DFT results

DFT-HSE06 predicts that Sc3Zn2Ga (space group P-3m1) (biaxially strained by +1.6% in the (0001) plane, cell otherwise fixed) has a computed E_gap of 0.0 eV.
HSEsol+SOC predicts that In3AlN2SbP (space group Cm) has a computed E_gap of 0.0 eV.
DFT-r2SCAN gives InGaY2N4 (space group R3m) (uniaxially strained by +1.2% along [11-20]) a computed E_gap of 1.1 eV.
DFT-PBEsol predicts that CdBr2 (space group Fm-3m) has a computed E_gap of 0.2 eV. In the lab, CdBr2 (R-3m) shows a band gap of 4.5 eV.
MN12-L gives MgCd2Zn2Se5 (space group Imm2) a computed E_gap of 1.4 eV.
DFT-HSE06 gives W3IrPt2 (space group P4/mmm) a computed E_gap of 0.0 eV.
DFT-HSE06 predicts that beta-cristobalite SiO2 (space group I-42d) (+3% uniaxial strain along [100], other dimensions held) has a computed E_gap of 7.4 eV. In the lab, unstrained SiO2 (amorphous, fused silica) shows a band gap of 9.0 eV (298 K).
DFT-HSE06 gives YVO4 (space group I41/amd) a computed E_gap of 4.5 eV. When YVO4 (I41/amd) is measured, the band gap is 3.8 eV.
HISS+SOC gives Zr2SnS5Te (space group P1) a computed E_gap of 1.0 eV.
LDA (VWN) gives Fe3Ga (space group Immm) (uniaxially strained by +2% along [010]) a computed E_gap of 0.0 eV.
DFT-HSE06 gives Rb2PoBr6 (space group I4/m) a computed E_gap of 3.6 eV.
GLLB-SC gives CuAu-ordered GaAlN2 (space group P-4m2) a computed E_gap of 4.5 eV.